- reaction Al(NCO)$_{2}$(g) + e⁻ → Al(NCO)(g) + NCO⁺(g) + 2e⁻: B2GP-PLYP-D3(BJ)//ωB97X-D3(BJ) (remark: not checked against measurements) thermochemical threshold energy at 0 K 15.08 eV
- amorphous In-Ga mixed oxide with a molar In-to-Ga ratio of 2:1, O atom (bonded to 1 In and 2 Ga; 2.58 Å from the defect) at an O vacancy holding two H (charge +2; as one H on metal and a hydroxyl; the missing O was bonded to 3 In and 1 Ga; nearest metals In at 2.1 Å, Ga at 2.1 Å, In at 2.4 Å, In at 2.6 Å and In at 3.3 Å): LAK on r²SCAN geometries (remark: such values missed their lab check; a learned potential made the glass) quadrupole coupling C_Q of ¹⁷O 4.89 MHz
- CuCl$_{2}$(001) slab, reaction Cu(DME)* + 2 Cl* → Cu vacancy + CuCl2(DME)(g) (DME = 1,2-dimethoxyethane) at a top Cu atom (originally bonded to 4 Cl), surface area of 1.67 nm² per cell: RPBE//r²SCAN+rVV10 (remark: not checked against measurements; a lower magnetic state may exist; a state may be metastable; its electronic state is in doubt) desorption energy of the etch product 0.06 eV
- 2L In$_{2}$S$_{3}$ (α-In$_{2}$Se$_{3}$ type, fourfold sides outward, AbBcA BaCcB), stacking sequence read from the bottom up, capital letters denote anions: rev-vdW-DF2 with spin-orbit coupling (remark: not checked against measurements; a layer's own planes slip at some shifts, so it may keep its form only by symmetry) valence band maximum relative to the vacuum above (at 0.41 of the way from Γ to K) -5.632 eV, share of the valence band maximum on layer 1 from the bottom 51 %, share of the valence band maximum on layer 2 from the bottom 49 %, conduction band minimum relative to the vacuum above (at Γ) -4.745 eV, share of the conduction band minimum on layer 1 from the bottom 50 %, share of the conduction band minimum on layer 2 from the bottom 50 %
- amorphous Si3N4 with 4.3 NH2 and 4.3 NH per nm², MoCl5 adsorbed on a full inhibitor layer of 2,2,6,6-tetramethyl-3,5-heptanedione (enol) (bound by Hthd + NH2* → C11H19O2* + NH3; 1.7 per nm²), 1.16 nm² cell: r²SCAN+rVV10 (remark: not checked against measurements; its electronic state is in doubt; one patch of a glass that a learned potential made; the slab has a lower form) molecular adsorption energy (negative if bound) -0.77 eV
- Rh in Fm$\bar{3}$m, no. 225, stretched along [100] with all other stress components relaxed to a constant 8 GPa hydrostatic pressure, stress and strain in excess of their hydrostatic values: GGA-PBEsol (remark: not checked against measurements; in r2SCAN an instability sets in before the peak) ideal tensile strength (first peak of the true stress) 46.7 GPa, engineering tensile strain at the peak stress 32.5 %
- pristine tungsten (100) surface, one impact of a neutral 15 eV He atom, projectile launched perpendicular to the surface, aimed to miss top-layer tungsten by 1.27 Å and tungsten 1.5 Å deep by 1.01 Å, 0 K substrate, depths taken from the highest host atom, negative above it: r²SCAN molecular dynamics (remark: one trajectory, not a mean) depth of the projectile (at 0.5 fs) -3.27 Å, depth of the projectile (at 2.9 fs) -2.62 Å, depth of the projectile (at 5.3 fs) -1.97 Å, depth of the projectile (at 7.8 fs) -1.32 Å, depth of the projectile (at 10.4 fs) -0.68 Å, depth of the projectile (at 13.5 fs) -0.07 Å
- gaseous SeH(NCO): PBE0-D3(BJ) dipole moment 2.38 D, HOMO energy -6.94 eV, computed HOMO-LUMO gap 5.14 eV, zero-point energy 54.5 kJ/mol, standard entropy at 298 K 304 J/(mol K), harmonic wavenumber of the strongest infrared band 2348 cm-1
- free-standing (0001) film of 5 cation layers cut from layered hexagonal (P63/mmc) GaN, indices defined for lattice constants 3.3, 3.3, 4.7 Å, nothing adsorbed: HSE06 on r²SCAN+rVV10 geometries (remark: this method missed its lab check; the k-mesh can miss a band edge) ionisation energy (from the bulk band edge, mean of both faces) 5.30 eV
- α-Ge, $\mathrm{In_{Ge}}$, q = -1, without phonon-carrier scattering: r²SCAN + T-matrix and Boltzmann transport (remark: this method missed its lab check on dopants that give free carriers) lattice thermal conductivity at 300 K (1e17 defects/cm³) 60.3 W/(m K), lattice thermal conductivity at 300 K (1e18 defects/cm³) 59.9 W/(m K), lattice thermal conductivity at 300 K (1e19 defects/cm³) 56.4 W/(m K), lattice thermal conductivity at 300 K (1e20 defects/cm³) 43.6 W/(m K), lattice thermal conductivity at 300 K (1e21 defects/cm³) 24.0 W/(m K)
- SrRu2Ge2 in I4/mmm, r2SCAN structure: HSE mean Fermi velocity 4.99 ×10⁵ m/s
- Ag in Fm$\bar{3}$m, no. 225, antimony on the silver sublattice at the γ$_{us}$ configuration for (111) slip by 1/6[11$\bar{2}$]: RPBE on r²SCAN geometries (remark: not checked against measurements) segregation energy (on the site nearest the fault plane, negative if bound) -0.058 eV
- Ti(HI)NI$_{3}$(ads) on TiN(100) with N/Ti termination: optB88-vdW//rev-vdW-DF2 (remark: the same calculation in rev-vdW-DF2 missed its lab check) formation energy (against Ti(s), HI(g), NH3(g) and H2(g)) -7.37 eV
- hydroxylated (101) surface of α-cristobalite SiO$_{2}$ with 4.9 single silanol groups nm⁻², etch step (*NH)3SiF + HF(g) → (*NH)2SiF2 + *NH2 (HF breaking the Si-N back bond; NH in place of three of the site's O neighbours), surface area of 1.63 nm² per cell: rev-vdW-DF2//r²SCAN+rVV10 (remark: not checked against measurements) adsorption energy before reaction (negative if bound) -0.62 eV, reaction energy (from the separated reactants to the product) -0.39 eV, reaction energy (from the separated reactants to the product, at the best site found) -0.62 eV
- gaseous VO(NH2)3, name: triamidooxovanadium: ωB97X-D3(BJ) V-O distance 1.555 Å, V-N distance (center to ligand) 1.841 Å, N-V-N angle 110 degrees, N-V-O angle 109 degrees
- bilayer of MoSSe (Se-Mo-S from the bottom) on WSe2 midway between AbA BcB and AbA CaC stacking, stacking notation starts at the bottom, capitals mark anions, common in-plane lattice imposed on the layers: RPA@PBEsol on r²SCAN+rVV10 geometries (remark: not checked against measurements; sensitive to the layer spacing, which this method didn't relax) energy relative to AbA BcB stacking 15.15 meV per unit cell